First-principles data

## orthorhombic triuranium octaoxide (100) surface (space group Cmmm, #65), 10.4 Å film
HSE12 results
net spin moment: 0.2 μB per atom

## orthorhombic TiRb$_{2}$F$_{5}$ (010) surface (space group Immm, #71), 6.3 Å film
HSE06 results
net spin moment: 0.1 μB per atom

## rhombohedral CrKSeTe (11$\bar{2}$0) surface (space group R3m, #160), 7.9 Å film
r2SCAN results
net spin moment: 0.8 μB per atom

## Cr1 La2 O6 Zn1(11-20) surface (space group No. 148), 8.3 Å thin film
PBEsol results
net spin moment: 0.2 μB per atom

## rhombohedral Cr$_{2}$Ti$_{2}$C$_{3}$ (10$\bar{1}$1) surface (space group R$\bar{3}$m, #166), 10.1 Å film
PBEsol results
net spin moment: 0.1 μB per atom

## orthorhombic Ni$_{3}$Co$_{4}$ (100) surface (space group Immm, #71), 6.1 Å film
vdW-DF2 results
net spin moment: 1.3 μB per atom

## tetragonal Pt$_{2}$NiCoFe$_{12}$ (space group I4/mmm, #139)
SCAN results
net spin moment: 2.4 μB per atom

## Sr3FeSn2O9 (space group P-3m1)
PBEsol+SOC results
net spin moment: 0.3 μB per atom

## tetragonal Pt$_{8}$Co (space group I4/mmm, #139)
GAM results
net spin moment: 0.6 μB per atom

## cubic MoSrF$_{6}$ (001) surface (space group Fm$\bar{3}$m, #225), 13.0 Å film
HSE06 results
net spin moment: 0.2 μB per atom

## scheelite gadolinium niobate (101) surface, 4.7 Å film
r2SCAN+SOC results
net spin moment: 1.2 μB per atom

## orthorhombic RhMnP (010) surface (space group Pnma, #62), 3.6 Å film
HSE06 results
remark: doubtful: the result may owe much to the strain of another method's geometry
net spin moment: 1.2 μB per atom

## Ni2NdGe2 (space group I4/mmm, tetragonal)
HSE06 results
net spin moment: 1.0 μB per atom

## Cs2AuMnBr6 (space group I4/mmm), (100) surface, 15.4 Å film
HLE16 results
net spin moment: 0.4 μB per atom

## triclinic copper(II) tantalate (001) surface (space group P$\bar{1}$, #2), 5.9 Å film
PBEsol results
remark: not the ground state
net spin moment: 0.1 μB per atom

## tetragonal Al$_{5}$Cu$_{2}$Ni$_{2}$Co (110) surface (space group P4mm, #99), 4.1 Å film
PBEsol results
net spin moment: 0.0 μB per atom